1. gas-phase proton-transfer reaction SiHCl2CH3 + HCl → SiHCl3 + CH4: PW6B95-D3(BJ)//ωB97X-D3(BJ) enthalpy change from reactants to products at 298 K -84.2 kJ/mol
2. second TS of Si-N bond scission by the OH⁻ ion in aqueous solution (SiF3-N(SiH3)2 cluster model of silicon nitride), 6 further explicit waters, etchant at 1 mol/L, associative path; at this point: Si-O forms: B3LYP-D4/C-PCM distance between the central Si and the leaving N 1.780 Å, imaginary-mode frequency ν_i (magnitude) 90 cm-1, length of the partially formed Si-O bond 2.420 Å, ∠(forming bond, bond to LG) 176 °